Simulation summary

[HSE06 on r²SCAN geometries] amorphous InGaZnO4 cooled from the melt at 270 K/ps, Zn atom (bonded to 4 O; 3.83 Å from the defect) at interstitial H (charge -1; as H on metal; nearest metals Zn at 1.7 Å, Zn at 1.7 Å, Zn at 2.4 Å, Zn at 2.5 Å and Zn at 3.0 Å) (remark: such values missed their lab check; a learned potential made the glass; usually not the lowest form at this charge): quadrupole coupling C_Q of ⁶⁷Zn = 25.1 MHz
[LAK on r²SCAN geometries] amorphous mixed oxide of indium, gallium and zinc in the atomic proportions 5:1:3, Zn atom (bonded to 5 O; to 6 O without the defect; 3.69 Å from the defect) at interstitial H (charge -1; as a hydroxyl; nearest metals In at 2.5 Å, In at 2.6 Å, In at 2.6 Å, In at 2.7 Å and Zn at 3.4 Å) (remark: such values missed their lab check; a learned potential made the glass; it may ionize in a larger cell; metals trap two of the electrons, and in HSE06 such forms are almost never as stable as charge +1; includes a lasting rearrangement of the glass): quadrupole coupling C_Q of ⁶⁷Zn = 24.2 MHz
[LAK on r²SCAN geometries] amorphous indium zinc oxide with an atomic In:Zn ratio of 1:3, Zn atom (bonded to 4 O; 2.25 Å from the defect) at interstitial H (charge +1; as a hydroxyl; nearest metals Zn at 2.3 Å, Zn at 2.4 Å, Zn at 2.4 Å, Zn at 2.6 Å and Zn at 2.6 Å) (remark: such values missed their lab check; a learned potential made the glass; the sign means little, as η is near 1): quadrupole coupling C_Q of ⁶⁷Zn = 18.8 MHz
[r²SCAN] amorphous mixed oxide of indium, gallium and zinc in the atomic proportions 1:1:4, Zn atom (bonded to 4 O; 3.87 Å from the defect) at an O vacancy holding two H (charge 0; as two H on metals; the missing O was bonded to 4 Zn; nearest metals Zn at 1.9 Å, Zn at 2.0 Å, Zn at 2.1 Å, Zn at 2.1 Å and Zn at 3.7 Å) (remark: such values missed their lab check; a learned potential made the glass; includes a lasting rearrangement of the glass): quadrupole coupling C_Q of ⁶⁷Zn = 34.1 MHz, field-gradient asymmetry η = 0.89
[LAK on r²SCAN geometries] amorphous mixed oxide of indium, gallium and zinc in the atomic proportions 5:1:6, Zn atom (bonded to 4 O; 3.33 Å from the defect) at interstitial H (charge -1; as H on metal; nearest metals Zn at 1.7 Å, Zn at 1.7 Å, Zn at 1.8 Å, In at 2.9 Å and Zn at 3.3 Å) (remark: such values missed their lab check; a learned potential made the glass; usually not the lowest form at this charge; includes a lasting rearrangement of the glass; the sign means little, as η is near 1): quadrupole coupling C_Q of ⁶⁷Zn = 17.5 MHz
[LAK on r²SCAN geometries] amorphous mixed oxide of indium, gallium and zinc in the atomic proportions 1:1:2, Zn atom (bonded to 4 O; 2.30 Å from the defect) at interstitial H (charge +1; as a hydroxyl; nearest metals Zn at 2.3 Å, In at 2.5 Å, Zn at 2.6 Å, In at 2.7 Å and Zn at 3.2 Å) (remark: such values missed their lab check; a learned potential made the glass): quadrupole coupling C_Q of ⁶⁷Zn = -9.3 MHz
[r²SCAN] amorphous mixed oxide of indium, gallium and zinc in the atomic proportions 1:3:6, Zn atom (bonded to 3 O; 3.74 Å from the defect) at interstitial H (charge -1; as H on metal; nearest metals Ga at 1.7 Å, Zn at 1.8 Å, Ga at 2.2 Å, Ga at 2.6 Å and In at 3.5 Å) (remark: such values missed their lab check; a learned potential made the glass; usually not the lowest form at this charge): quadrupole coupling C_Q of ⁶⁷Zn = 58.7 MHz, field-gradient asymmetry η = 0.21
[LAK on r²SCAN geometries] amorphous gallium zinc oxide with an atomic Ga:Zn ratio of 1:5, Zn atom (bonded to 4 O at 1.95 to 2.10 Å), defect-free, quenched sample 1 (remark: such values missed their lab check; a learned potential made the glass): quadrupole coupling C_Q of ⁶⁷Zn = 18.3 MHz
[HSE06 on r²SCAN geometries] amorphous In-Ga-Zn oxide (In:Ga:Zn = 3:1:2), Zn atom (bonded to 4 O; 3.58 Å from the defect) at interstitial H (charge +1; as a hydroxyl; nearest metals In at 2.4 Å, In at 2.6 Å, In at 2.8 Å, In at 2.9 Å and In at 3.4 Å) (remark: such values missed their lab check; a learned potential made the glass): quadrupole coupling C_Q of ⁶⁷Zn = 35.0 MHz